Simulation summary

At the r2SCAN + SOC level, mobile electrons in orthorhombic tantalum ruthenium phosphide TaRuP (Pnma, #62) (remark: The undoped crystal's own electrons and holes change the coefficient by 10 μV/K or more up to 10²¹ per cm³ at 300 K, up to 10²¹ at 600 K and up to 10²¹ at 900 K, and the second set's often at heavier doping and lower temperature too. Those values hang on the overlap, and on giving electrons and holes the same relaxation time. r2SCAN can close a real gap. HSE06 gives these bands no gap) shows a S at carrier concentration 1e+18 cm⁻³ and T = 600 K of -3 μV K⁻¹, a S at carrier concentration 1e+19 cm⁻³ and T = 600 K of -3 μV K⁻¹, a S at carrier concentration 1e+20 cm⁻³ and T = 600 K of -3 μV K⁻¹ and a S at carrier concentration 1e+21 cm⁻³ and T = 600 K of -6 μV K⁻¹.
Experiment gives RbNbB2O6 (phase not stated) a refractive index of 1.777 (at 589 nm, middle principal value) and a refractive index of 1.757 (at 589 nm, least principal value). According to r2SCAN, orthorhombic RbNbB2O6 (Pmn2_1, #31) has a refractive index for light polarized along the a axis of 1.777, a n (E ∥ b) of 1.755 and a nc of 1.802.
At the r2SCAN+U level, monoclinic nickel tantalum oxide NiTaO4 (P2/c, #13) (remark: without LO-TO splitting) shows a maximum zone-center phonon frequency (no LO-TO splitting) of 785 1/cm.
According to HSE06 + SOC, mobile electrons in tetragonal tin oxide Sn3O4 (P4_2/mbc, #135) has a S at carrier concentration 1e+18 cm⁻³ and T = 600 K of -444 μV K⁻¹, a S at carrier concentration 1e+19 cm⁻³ and T = 600 K of -252 μV K⁻¹, a S at carrier concentration 1e+20 cm⁻³ and T = 600 K of -109 μV K⁻¹ and a S at carrier concentration 1e+21 cm⁻³ and T = 600 K of -73 μV K⁻¹.
According to r2SCAN, tetragonal Li2CaGeO4 (I-42m, #121) has an average frequency weighted by the Li partial VDOS of 443 1/cm, an average frequency weighted by the Ca partial VDOS of 205 1/cm, an average frequency weighted by the Ge partial VDOS of 300 1/cm and an average frequency weighted by the O partial VDOS of 441 1/cm.
According to r2SCAN + SOC, mobile electrons in cubic ordered AlSb0.25As0.75 (P-43m, #215) has a maximum PF/τ at 300 K of 1.8 ×10¹⁰ W/(m K² s), a maximum PF/τ at 600 K of 5.0 ×10¹⁰ W/(m K² s) and a maximum PF/τ at 900 K of 10 ×10¹⁰ W/(m K² s).
At the r2SCAN+rVV10 level, Ag2SnTe2Se (Cmc21) shows an average phonon frequency of 104 1/cm, a ΘD from the first moment of the phonon DOS of 200 K, a largest phonon DOS gap of 22 1/cm, a phonon zero-point energy EZP of 19.3 meV/atom and a specific heat capacity at constant volume cV (T = 298 K) of 0.218 kJ/(kg K).
According to HSE06, monoclinic silver cobalt fluoride Ag3CoF6 (P2_1/c, #14) has a high-frequency dielectric constant ε∞ of 3.13, a refractive index n of 1.77, a linear birefringence of 0.061, a reflectance R (hν < Eg) of 0.077 and a clamped-ion polarisability of 13.5 Å³ per formula unit.
At the r2SCAN level, orthorhombic magnesium tantalum sulfide MgTa2S4 (Imm2, #44) shows a highest polar LO phonon frequency of 414 1/cm.
At the r2SCAN + SOC level, mobile electrons in monoclinic KHC3O2 (P2_1/c, #14) (remark: The electrons are so heavy that they may hop rather than move in bands, which the calculation assumes) shows a S at carrier concentration 1e+18 cm⁻³ and T = 300 K of -749 μV K⁻¹, a S at carrier concentration 1e+19 cm⁻³ and T = 300 K of -550 μV K⁻¹, a S at carrier concentration 1e+20 cm⁻³ and T = 300 K of -352 μV K⁻¹ and a S at carrier concentration 1e+21 cm⁻³ and T = 300 K of -149 μV K⁻¹.
According to r2SCAN + SOC, mobile electrons in rhombohedral Sr2NCl (R-3m, #166) has a S at carrier concentration 1e+18 cm⁻³ and T = 300 K of -526 μV K⁻¹, a S at carrier concentration 1e+19 cm⁻³ and T = 300 K of -330 μV K⁻¹, a S at carrier concentration 1e+20 cm⁻³ and T = 300 K of -148 μV K⁻¹ and a S at carrier concentration 1e+21 cm⁻³ and T = 300 K of -40 μV K⁻¹.
At the PBEsol + SOC level, rhombohedral bismuth indium telluride Bi2InTe4 (R-3m, #166) shows an ωp of 3.6 eV, a root mean square electron velocity on the Fermi surface of 0.47 ×10⁶ m/s, a D(EF) including both spins of 0.74 per eV per atom, an electron-phonon coupling parameter λep of 1.25, a transport electron-phonon coupling constant of 1.28 and a phonon energy at 50% of the integrated transport EPC strength λtr of 8.8 meV.